{"formula": "Hf2TiC3", "sg": "I4/mmm", "case": "(001) surface, 13.5 Å film", "xc": "r2SCAN+rVV10", "surface energy [J/m2]": 2.00}
{"formula": "Ge2SiP3", "sg": "Cm", "xc": "PBE+D3(BJ)", "remark": "doubtful: the gap is so narrow that the bands may be inverted", "mean electron effective mass [m_e]": 0.27}
{"formula": "GaAl2PAs2", "sg": "P3m1", "case": "(11-20) slab, thickness t = 5.9 Å", "xc": "HSE06@PBE", "calculated band gap [eV]": 0.96}
{"formula": "Si2CN4", "sg": "Aea2", "case": "neutral Si vacancy, 28-atom cell", "xc": "PBE", "remark": "doubtful", "largest spin moment on one atom [μB]": 0.556}